WC-type NbN (P-6m2) by r2SCAN with spin-orbit coupling -> separation of the Weyl points nearest the Fermi level by r2SCAN 0.00 Å⁻¹
KCuSe2 (Pnma, orthorhombic) by r2SCAN with spin-orbit coupling -> separation of the Weyl points nearest the Fermi level by r2SCAN 0.00 Å⁻¹